Computed values

Within DFT-r2SCAN, Ba2LaCu5S6 (space group C2/m) is found to have a copper 3d band centre (filled states only, valence band top at zero) of -2.07 eV, a S 3p orbital occupancy per atom of 5.1 and a sulfur 3p band centre (filled states only, valence band top at zero) of -3.40 eV.